First-principles data

Calculations on a neutral Nb-on-Ti antisite (11-fold site) in Ti5Nb (P6/mmm) (36-atom cell) with DFT (PBE) yield a DOS near EF (about ±0.4 eV) of 1.329 states/eV per atom. Calculations on In2AsP (P-4m2) with WC (remark: doubtful: it includes the strain energy of another functional's geometry) yield a mixing energy relative to InP and InAs in the F-43m structure of 6.579 meV/atom. With DFT (PBEsol), we obtain for the (001) surface of rock-salt InN (Fm-3m) (7.0 Å film) a surface energy per unit area of 0.93 J/m^2. Calculations on Sn2GeS2Se4 (Cm) with DFT-LDA (remark: doubtful: the gap is so narrow that the bands may be crossed or inverted) yield a calculated band gap of 0.13 eV. With DFT (PBE), we obtain for LaYO3 (P3m1) an average volume per atom of 15.2 A^3/atom. Calculations on the (010) surface of TiCoSi4 (Amm2) (3.5 Å film) with DFT (PBEsol) yield a surface energy per unit area of 1.64 J/m^2. Calculations on the (100) surface of CoNiB2 (C2/m) (7.2 Å film) with PW91 yield a work function φ of 4.78 eV. Calculations on selenium-site phosphorus (site 4 of 7) in ordered SnS0.25Se1.75 (Pm) (1 in 14) with DFT-LDA (remark: doubtful: it includes the strain energy of another functional's geometry) yield a substitution energy E_sub of 1.62 eV.